DFT-r2SCAN run on ordered Mg0.375Cd0.125Zn0.5Se (P3m1), with the lattice vectors of Mg3CdZn4S8 finished: mean NN distance = 2.382 angstrom, mean bond length between the Se site and its 4 nearest neighbours = 2.407 angstrom
DFT-r2SCAN run on Li2TiF6 (P-31m), +3.38% shear strain between [0001] and [1-100] finished: mean NN distance = 1.897 angstrom, shortest Li–X distance (X in the first shell) = 1.963 angstrom, longest Li–neighbour distance in the first coordination sphere = 2.061 angstrom
DFT-r2SCAN run on Y-Zr-Ni-Al compound YZrNi4Al2 (P-6m2), with the lattice vectors of ScZrNi4Al2 finished: mean NN distance = 2.484 angstrom, mean bond length between the Y site and its 8 nearest neighbours = 2.768 angstrom
DFT-HSE06 run on HgCd4SSe4 (R3m), on the lattice of HgZn4SSe4 finished: mean NN distance = 2.474 angstrom, mean bond length between the Cd site and its 4 nearest neighbours = 2.481 angstrom
DFT-r2SCAN run on ruthenium germanide RuGe (P6/mmm), with the lattice vectors of FeGe finished: mean NN distance = 2.502 angstrom, mean bond length between the Ru site and its 10 nearest neighbours = 2.504 angstrom
DFT-r2SCAN run on ordered Ge0.5SiSn0.5C (P3m1), under +1.8% shear between [1-100] and [11-20] finished: mean NN distance = 2.053 angstrom, shortest Sn–X distance (X in the first shell) = 2.158 angstrom, longest Sn–neighbour distance in the first coordination sphere = 2.219 angstrom
DFT-PBEsol run on magnesium indium oxide MgIn3O (Pm-3m), with the lattice vectors of MgY3O finished: mean NN distance = 2.587 angstrom, mean bond length between the In site and its 2 nearest neighbours = 2.389 angstrom
DFT-PBEsol run on Al2Ir (Pmmm), on the lattice of Al2Cu finished: mean NN distance = 2.609 angstrom, mean bond length between the Ir site and its 12 nearest neighbours = 2.696 angstrom
DFT-r2SCAN run on Mo2BSi (P6_3/mmc), with the lattice vectors of Mo2BGe finished: mean NN distance = 2.312 angstrom, mean bond length between the Si site and its 6 nearest neighbours = 2.590 angstrom
DFT-r2SCAN run on zincblende zinc sulfide, under +2.25% shear between [110] and [001] finished: mean NN distance = 2.327 angstrom, shortest S–X distance (X in the first shell) = 2.327 angstrom, longest S–neighbour distance in the first coordination sphere = 2.341 angstrom
DFT-r2SCAN run on ordered Mg0.5Hg0.5GeAs2 (I-4), uniaxial ε_[001] = +2.4%, ε⊥ = 0 finished: mean NN distance = 2.509 angstrom, shortest As–X distance (X in the first shell) = 2.462 angstrom, longest As–neighbour distance in the first coordination sphere = 2.670 angstrom
DFT-r2SCAN run on Ni-Cu compound NiCu2 (I4/mmm), with the lattice vectors of NiAu2 finished: mean NN distance = 2.612 angstrom, mean bond length between the Cu site and its 12 nearest neighbours = 2.831 angstrom
DFT-r2SCAN run on KZrF5 (Immm), -1.5% biaxial strain in the (001) plane, other dimensions held finished: mean NN distance = 2.079 angstrom, shortest Zr–X distance (X in the first shell) = 1.973 angstrom, longest Zr–neighbour distance in the first coordination sphere = 2.063 angstrom
DFT-r2SCAN run on Sr-Zn compound Sr4Zn (Pm-3m), with the lattice vectors of Sr4Ag finished: mean NN distance = 3.404 angstrom, mean bond length between the Zn site and its 6 nearest neighbours = 3.144 angstrom
rVV10 run on NiCoS2 (P-4m2), +1.5% uniaxial strain along [100], other dimensions held finished: mean NN distance = 2.233 angstrom, shortest S–X distance (X in the first shell) = 2.233 angstrom, longest S–neighbour distance in the first coordination sphere = 2.238 angstrom
DFT-r2SCAN run on monoclinic HfO2 (P21/c), +2% biaxial strain in the (010) plane, other dimensions held finished: mean NN distance = 2.078 angstrom, shortest Hf–X distance (X in the first shell) = 2.043 angstrom, longest Hf–neighbour distance in the first coordination sphere = 2.296 angstrom